DFT results

Task: estimate the PBE+D3(BJ) result for an atomically thin sheet of SnZrS2Se2 [Pm, monoclinic] (1-layer).
Answer: average nearest-neighbour interatomic distance 2.581 Å, thickness between the outermost atoms 3.134 Å, lattice constant a 3.670 Å and b lattice parameter 6.578 Å

Q: What does PBE+D3(BJ) give for the (110) cubic BAs surface [F-43m, cubic] (20.4 Å thick)?
A: The CBM depth below vacuum is 4.66 eV.

Q: What does rSCAN give for Ni4ZnMgO8 [I-4, tetragonal]?
A: The magnetic moment is 0.29 μB/atom.

Q: What does DFT (PBE) give for the (010) AlGa2As2Sb surface [Cm, monoclinic] (4.2 Å thick)?
A: The CBM depth below vacuum is 3.73 eV.

Task: estimate the DFT (PBEsol) result for a neutral aluminum self-interstitial (Al_i) in wurtzite AlP [P6_3mc, hexagonal] (36-atom host supercell).
Answer: calculated maximum gap around the Fermi energy 0.604 eV and calculated gap between the highest occupied and lowest unoccupied levels 0.000 eV
When undoped AlP (F-43m) is measured, the band gap is 2.43 eV.

Q: What does DFT (PBE) give for the (010) surface of marcasite FeTe2 [Pnnm] (18.8 Å film) (remark: doubtful)?
A: The average nearest-neighbour interatomic distance is 2.524 Å, the height difference between the highest and lowest nuclei in the film is 17.59 Å and the minimum interatomic distance is 2.427 Å.

Q: What does DFT (PBE) give for Ga5Sb2P2As [P1]?
A: The mass per unit volume is 4.897 g/cm^3, the average nearest-neighbour interatomic distance is 2.461 Å, the lattice constant a is 5.832 Å, the b lattice parameter is 7.115 Å, the cell parameter along the c axis is 7.151 Å and the mean nearest-neighbour (NN) distance of phosphorus for a coordination number of 4 is 2.413 Å.

Q: What does LDA (VWN) give for the (0001) AgLi2P surface [P6_3/mmc, hexagonal] (15.3 Å thick) (remark: doubtful: it includes the strain energy of another functional's geometry)?
A: The surface energy σ is 0.55 J/m^2.